At the DFT (PBEsol) level, Ag2NiSn (Pmn21) shows a lattice constant a of 4.552 Å, a lattice constant b of 4.811 Å, a lattice constant c of 5.888 Å, a density of 10.12 g/cm³, a mean distance to the nearest neighbour of 2.744 Å and a shortest distance between two atoms of 2.736 Å. According to rev-vdW-DF2, a bismuth dopant on a tellurium site (Bi_Te) (next to 3 W) in ordered W₀.₅Mo₀.₅Te₂ (P6̄m2) (25% Bi) has a lattice constant a of 3.470 Å, a lattice constant c of 14.62 Å, a mean distance from the doped site to its 3 nearest neighbours of 2.960 Å and a change in volume per atom of 0.051 %. At the PBE+D3(BJ) level, Ga₈Te₃Se₃S₂ (P3m1) shows a lattice constant a of 3.856 Å and a lattice constant c of 32.09 Å. According to DFT (PBE), a lead dopant on a tantalum site (Pb_Ta) in TaP (tantalum phosphide) (P6̄m2) (1 in 18) has a lattice constant a of 3.349 Å, a lattice constant c of 3.356 Å, a mean distance from the doped site to its 6 nearest neighbours of 2.715 Å and a change in volume per atom of 2.365 %. At the DFT (PBEsol) level, α-cristobalite silica (P4₁2₁2) shows a lattice constant a of 5.046 Å, a lattice constant c of 7.037 Å, a density of 2.227 g/cm³, a mean distance to the nearest neighbour of 1.620 Å and a mean distance from Si to its 4 nearest neighbours of 1.620 Å. Measurements on it find a = 4.97, c = 6.93 Å (low cristobalite) and a density of 2.3 g/cm³ (cristobalite, listed as specific gravity). At the r2SCAN meta-GGA level, CuAu-ordered Ga₀.₅Al₀.₅As (P4̄m2) shows a lattice constant a of 4.013 Å, a lattice constant c of 5.669 Å, a density of 4.484 g/cm³, a mean distance to the nearest neighbour of 2.456 Å and a mean distance from As to its 4 nearest neighbours of 2.457 Å. According to DFT (PBE), TiNi6Al (P4/mmm) has a lattice constant a of 3.599 Å and a lattice constant c of 7.113 Å. According to DFT (PBE), an aluminum dopant on a tin site (Al_Sn) in CdZnSnGeO₆ (R3) (1 in 4) has a lattice constant a of 5.272 Å, a lattice constant c of 15.05 Å, a mean distance from the doped site to its 6 nearest neighbours of 1.952 Å and a change in volume per atom of -4.822 %. According to DFT (PBEsol), a lead dopant on an indium site (Pb_In) (site 2 of 2) in In₂GaAl₂N₅ (indium gallium aluminum nitride) (R3m) (1 in 6) has a lattice constant a of 3.283 Å, a lattice constant c of 41.03 Å, a mean distance from the doped site to its 4 nearest neighbours of 2.224 Å and a change in volume per atom of 1.469 %. At the r2SCAN meta-GGA level, F substituting for O (next to 1 Hf and 1 Zr) in Ba2HfZrO6 (P4/mmm) (16.7% F) shows a lattice constant a of 4.197 Å, a lattice constant c of 8.526 Å, a mean distance from the doped site to its 2 nearest neighbours of 2.219 Å and a change in volume per atom of 2.017 %. According to r2SCAN meta-GGA, Si substituting for P in cristobalite-type BPO4 (I-4) (1 in 5) has a lattice constant a of 4.381 Å, a lattice constant c of 6.759 Å, a mean distance from the doped site to its 4 nearest neighbours of 1.613 Å and a change in volume per atom of 2.704 %. At the DFT (PBEsol) level, In₃NAs₂ (P3m1) shows a lattice constant a of 4.028 Å, a lattice constant c of 10.09 Å, a density of 5.955 g/cm³, a mean distance to the nearest neighbour of 2.398 Å and a shortest distance between two atoms of 2.157 Å.